| compound | symmetry | case | theory | result |
|---|---|---|---|---|
| As4 Cd1 Ge1 In2 | I-42m, tetragonal | - | DFT-r2SCAN | crystallographic density D<sub>x</sub> 5.52 g/cc; energy relative to competing phases 6 meV per atom; cohesive energy 2.92 eV per atom |
| Mo5 Ni1 P2 | C2, monoclinic | - | r2SCAN+rVV10 | E<sub>f</sub> -0.35 eV per atom |
| NaSrP | P4/nmm | (111) surface | r2SCAN+rVV10 | surface energy per unit area 0.71 J/m^2 |
| Br6 C1 Cs7 N1 | R3, rhombohedral | - | DFT-HSE06 | theoretical energy gap 5.81 eV |